DFT results

FePdCu2 (space group P4mm) by DFT (PBEsol) -> density of states within about 0.2 eV of the Fermi energy 0.598 states/eV per atom, average Fermi velocity 4.450 10⁵ m/s, spin polarisation near the Fermi level -43.24 %, VRH shear modulus G 67.96 GPa, VRH-averaged elastic modulus E 180.8 GPa, elastic stiffness constant C11 280.1 GPa
Mg2SiS4 (space group Fd-3m) by DFT (PBEsol) -> lowest optical phonon frequency at Γ (imaginary shown as negative) 101.6 cm^-1, linear birefringence (e-ray index minus o-ray index) 0.000
V3Ru (space group Immm), on the lattice of Nb3Ru by DFT (PBEsol) -> lowest optical phonon frequency at Γ (imaginary shown as negative) 104.7 cm^-1
Li4HF3 (space group Pm-3m) by PET-MAD-S 1.6 (machine-learned potential) -> bulk elastic modulus 64 GPa